Computed values

Within optB88-vdW, C1 N1 Ta1 W1 (Pmm2) ((001) biaxial strain, ε = -1%) is found to have a theoretical band gap of 0.00 eV.
Ga1 N3 Sc2 (Immm) was studied in DFT-PBEsol, where its theoretical band gap equals 0.76 eV.